Simulation summary

Compound & Space group & System & Theory & Remark & Result \\
\hline
Mg3MnTe4 & Pmn21 & - & r2SCAN+rVV10 & - & c_v at 298 K 0.295 J/g·K \\
Cu2In2Se3S & C2 & electron carriers & r2SCAN + spin-orbit coupling & The undoped crystal's own electrons and holes change the coefficient by 10 μV/K or more up to 10¹⁸ per cm³ at 600 K and up to 10¹⁹ at 900 K, and the second set's often at heavier doping and lower temperature too. Those values hang on the gap, and on giving electrons and holes the same relaxation time. r2SCAN usually makes a gap too narrow. HSE06 gives these bands a gap of 0.85 eV & thermoelectric power at 900 K and a carrier density of 1e+18 cm⁻³ -81 μV/K; thermoelectric power at 900 K and a carrier density of 1e+19 cm⁻³ -102 μV/K \\
SrAl2(PO4)2F2 & P212121 & - & r²SCAN & signs depend on the cell's orientation & piezoelectric constant d14 -19.4 pC/N; piezoelectric constant d25 -0.7 pC/N; piezoelectric constant d36 0.2 pC/N \\
BaPdS2 & Cmcm & - & HSE06 + spin-orbit coupling & - & undoped Seebeck coefficient at 600 K -503 μV/K; undoped Seebeck coefficient at 900 K -366 μV/K \\
SrIn2P2 & R-3m & - & r2SCAN+rVV10 and r2SCAN & - & strongest infrared line wavenumber 260 cm⁻¹; intensity of the strongest infrared line 1746 km/mol; total IR intensity 2617 km/mol; highest polar longitudinal optical phonon frequency 320 cm⁻¹ \\
BaCaMgBi2 & Cmc21 & - & r2SCAN and r2SCAN+rVV10 & - & refractive index n_a (E ∥ a) 3.283; refractive index for polarisation parallel to the b-axis 3.282; n (E ∥ c) 3.268 \\
BeCdGe2As4 & I-4 & - & r²SCAN & - & 298 K rms displacement ⟨u_c²⟩^(1/2) of beryllium atoms 0.104 Å; root mean square atomic displacement (Be, ⊥ c, 298 K) 0.106 Å; 298 K rms displacement ⟨u_c²⟩^(1/2) of cadmium atoms 0.111 Å; root mean square atomic displacement (Cd, ⊥ c, 298 K) 0.108 Å; 298 K rms displacement ⟨u_c²⟩^(1/2) of germanium atoms 0.085 Å; root mean square atomic displacement (Ge, ⊥ c, 298 K) 0.089 Å \\
LuY3O6 & C2 & - & r²SCAN & - & largest component of the Pockels tensor 0.21 pm/V; maximum electro-optic figure of merit n³r 1.53 pm/V; largest n³r divided by the dielectric constant along the field 0.12 pm/V \\
WP2 & Cmc21 & W 4f7/2 core level & HSE & - & Fermi-level-referenced binding energy (BE) 31.22 eV \\
Cu2MgSe2 & R-3m & - & r2SCAN + spin-orbit coupling & The undoped crystal's own electrons and holes change the coefficient by 10 μV/K or more up to 10¹⁸ per cm³ at 600 K and up to 10¹⁹ at 900 K, and the second set's often at heavier doping and lower temperature too. Those values, of which some even have their sign reversed, hang on the gap, and on giving electrons and holes the same relaxation time. r2SCAN usually makes a gap too narrow. HSE06 gives these bands a gap of 1.27 eV & relaxation-time-normalized electrical conductivity of the undoped crystal at 600 K 0.0079 ×10¹⁸ per Ω m s; relaxation-time-normalized electrical conductivity of the undoped crystal at 900 K 0.14 ×10¹⁸ per Ω m s \\
zinc-blende beryllium sulfide & F-43m & - & r²SCAN & - & valence band edge slope dE_v/dT at room temperature with fixed lattice parameters 0.19 meV/K; VBM ZPR (fixed lattice) 111 meV; fixed-lattice ΔE_VBM(300 K) 140 meV \\
NiMn4O8 & C2/m & at 600 K & r2SCAN+U & - & 50% thermal conductivity accumulation frequency at 100 nm grain size 110 cm⁻¹; 90% thermal conductivity accumulation frequency at 100 nm grain size 357 cm⁻¹ \\
SrPd(SeO3)2 & C2/c & at T = 600 K & r²SCAN & - & intragranular κ_lat along the a axis (grain size 100 nm) 0.82 W/(m K); intragranular κ_lat along the b axis (grain size 100 nm) 1.7 W/(m K); grain-interior phonon thermal conductivity parallel to c at 100 nm grain size 1.2 W/(m K) \\
BaIn2P2 & P21/m & - & r2SCAN + spin-orbit coupling & The undoped crystal's own electrons and holes change the coefficient by 10 μV/K or more up to 10¹⁹ per cm³ at 900 K, and the second set's often at heavier doping and lower temperature too. Those values hang on the gap, and on giving electrons and holes the same relaxation time. r2SCAN usually makes a gap too narrow. HSE06 gives these bands a gap of 0.96 eV & undoped Seebeck coefficient at 600 K -255 μV/K; undoped Seebeck coefficient at 900 K -161 μV/K \\
Hg2CdTe2Se & Cmc21 & holes & r2SCAN + spin-orbit coupling & The undoped crystal's own electrons and holes change the coefficient by 10 μV/K or more up to 10¹⁹ per cm³ at 300 K, up to 10²⁰ at 600 K and up to 10²⁰ at 900 K, and the second set's often at heavier doping and lower temperature too. Those values, of which some even have their sign reversed, hang on the gap, and on giving electrons and holes the same relaxation time. r2SCAN can close a real gap. HSE06 gives these bands a gap of 0.25 eV & thermoelectric power at room temperature and a carrier density of 1e+18 cm⁻³ -43 μV/K; thermoelectric power at room temperature and a carrier density of 1e+19 cm⁻³ 172 μV/K; thermoelectric power at room temperature and a carrier density of 1e+20 cm⁻³ 112 μV/K; thermoelectric power at room temperature and a carrier density of 1e+21 cm⁻³ 31 μV/K \\
LaMoN3 & R3c & - & r²SCAN & signs depend on the cell's orientation & r33 (ionic) -9.02 pm/V; r51 (ionic) -11.7 pm/V; r13 (ionic) -3.67 pm/V; r22 (ionic) -4.08 pm/V \\